Calculated properties

With r2SCAN, we obtain for Sc2CuSi2 (C2/m) a G of 74.9 GPa, an elastic modulus of 184 GPa, a Poisson ratio of 0.23, a ρ_calc of 4.21 g/cm3, a K of 114 GPa and a universal anisotropy index A^U of 0.09.
Calculations on H5K3Zn (I4/mcm) with r2SCAN yield a K/G of 1.41, a speed of longitudinal sound waves of 4.19 km s⁻¹, a shear wave velocity of 2.53 km s⁻¹, a Debye-averaged speed of sound of 2.80 km s⁻¹, a Debye temperature (ΘD) of 323 K and a glass limit of κ_lat of 0.77 W m-1 K-1.
Calculations on Mn2Pd5Sc (I4/mmm) with r2SCAN yield a Sc 3d orbital occupancy per atom of 1.7, a barycentre of the filled part of the Sc 3d band referenced to the Fermi energy of -2.68 eV, a Mn 3d orbital occupancy per atom of 5.4, a barycentre of the filled part of the Mn 3d band referenced to the Fermi energy of -3.29 eV, a Pd 4d orbital occupancy per atom of 9.4 and a barycentre of the filled part of the Pd 4d band referenced to the Fermi energy of -3.02 eV.
Calculations on Ge2PSr5 (I4/mcm) with r2SCAN yield a Bader volume averaged over Sr sites of 22.8 Å^3, a Bader volume averaged over Ge sites of 40.4 Å^3 and a Bader volume averaged over P sites of 48.2 Å^3.
With r2SCAN, we obtain for Ti2V3W2 (R-3m) a single-crystal elastic constant C11 of 283 GPa, a single-crystal elastic constant C12 of 136 GPa, a single-crystal elastic constant C13 of 122 GPa, a single-crystal elastic constant C33 of 259 GPa, a single-crystal elastic constant C44 of 69.5 GPa and a single-crystal elastic constant C14 of 1.4 GPa.
Calculations on La6PtZn5 (Cmmm) with r2SCAN yield a shortest La–Pt bond length of 3.15 Å and a shortest La–Zn bond length of 3.15 Å.
With r2SCAN, we obtain for B2Ca3O6 (P-1) a shortest B–O bond length of 1.36 Å and a shortest Ca–O bond length of 2.27 Å.
Calculations on CaNiO8Os2 (Cmmm) with r²SCAN+U yield a worst-axis ρ0λ of 176 ×10⁻¹⁶ Ω m².
With r2SCAN, we obtain for MoW2 (Fmmm) a N(EF) including spin-orbit coupling of 0.40 per eV per atom.
With r2SCAN, we obtain for Li6O6Pa (R-3m) an EFG Vzz (Li) of 0.15 ×10²¹ V/m², an electric field gradient asymmetry η at the lithium nucleus of 0.07, a magnitude of CQ(Li) of 0.145 MHz, a highest nuclear quadrupole resonance frequency of lithium of 0.072 MHz, an EFG Vzz (O) of 2.71 ×10²¹ V/m² and an electric field gradient asymmetry η at the oxygen nucleus of 0.08.
Calculations on alpha1-Cr2O7P2 with r²SCAN+U shifted to the HSE06 gap yield a n∞ of 1.68, a high-frequency dielectric constant of 2.81, a 589 nm refractive index of 1.69, a long-wavelength birefringence of 0.050, a Δn at 589 nm of 0.051 and an Abbe value of 63.
With r²SCAN+rVV10, we obtain for Cl4CsTlZn (P2_1/m) a me* along a of 0.52 m₀, an electron effective mass along b of 0.52 m₀ and an electron effective mass perpendicular to the ab plane of 7.0 m₀.
Calculations on Rb4NaH5 (R-3m) with r2SCAN yield an average volume per atom of 24 Å³/atom.
Calculations on NiAs-type BiRh (P6_3/mmc) with r2SCAN (remark: metallic, and in good metals electrons carry most of the heat) yield a PBEsol+SOC carrier thermal conductivity LσT at 300 K of 23 W m-1 K-1, a K/G of 2.77, a speed of longitudinal sound waves of 3.92 km s⁻¹, a shear wave velocity of 1.94 km s⁻¹, a Debye-averaged speed of sound of 2.17 km s⁻¹, a Debye temperature (ΘD) of 235 K and a glass limit of κ_lat of 0.57 W m-1 K-1.
Calculations on B4LiNaO7 (Fdd2) with r2SCAN yield a bulk modulus B0 of 67 GPa.
Calculations on Cr5MoV6 (Cmmm) with r2SCAN yield an E_f of 0.0 eV per atom.